| formula | symmetry | system | theory | remark | result |
|---|---|---|---|---|---|
| SrTa4O11 | P6_322 | Au_Ta defect (site 1 of 2), 1-in-8 replacement | LDA | doubtful: it includes the strain energy of another functional's geometry | substitutional energy 11.60 eV |
| Fe5Pt6Ni | Cmmm | neutral Fe_Pt defect (next to 6 Fe, 2 Ni and 4 Pt), calculated in a cell of 36 atoms | r²SCAN+rVV10 | - | electronic DOS in a window of about ±0.4 eV centered on the Fermi energy 0.604 states/eV per atom; spin polarisation in the vicinity of the Fermi level -55.93 %; net spin magnetic moment per cell 60.88 μB; largest on-site spin moment 3.430 μB |
| MgZrNi2 | - | (010) thin film, ≈10-Å-thick layer with the outermost Mg substituted by Zn, indices in the ordered crystal's lattice basis | HSE06 | - | theoretical electronic band gap 0.00 eV |
| Ga4Al3N3P4 | Cm | C_N defect (next to 4 Al), 1-in-9 replacement | r2SCAN | - | unit cell dimension a 6.108 Å; b-axis lattice constant 3.527 Å; c-axis lattice parameter 20.80 Å; doped-site bond distance d_avg, averaged over the 4 nearest neighbours 2.041 Å; relative change in volume per atom 0.046 % |
| GeAs2Te4 | R-3m | sheet, 2 layers | HSE06 | - | theoretical electronic band gap 0.68 eV |
| Mn2Fe5Co | I4mm | (100) face, 7.9 Å thin film | r2SCAN | - | electronic DOS in a window of about ±0.2 eV centered on the Fermi energy 0.760 states/eV per atom; spin polarisation in the vicinity of the Fermi level -58.70 %; largest on-site spin moment 3.946 μB |
| TaCl3Br | Immm | neutral V_Cl defect (1-fold site), calculated in a cell of 30 atoms | vdW-DF-C09 | - | net spin magnetic moment per cell 0.992 μB; largest on-site spin moment 0.393 μB |
| HfB12 | Fm-3m | C_B defect, 8.33% C doping | LDA | - | electronic DOS in a window of about ±0.4 eV centered on the Fermi energy 0.117 states/eV per atom |
| InGa2Te3 | C2/m | - | vdW-DF-cx | - | hole effective mass (harmonic mean over directions) 0.393 m_0 |
| SrCu2Sn | R-3m | (11-20) face, 4.4 Å thin film | PBEsol | - | work function Φ 3.55 eV |
| Ti4CrGe3 | I4/mcm | (101) face, 8.8 Å thin film | PET-OMat-S (machine-learned potential) | - | surface energy per unit area 1.74 J m⁻² |
| In2GaP2Sb | Imm2 | - | PET-OMat-S (machine-learned potential) | without LO-TO splitting | highest phonon wavenumber at q = 0 (without LO–TO splitting) 329 cm⁻¹ |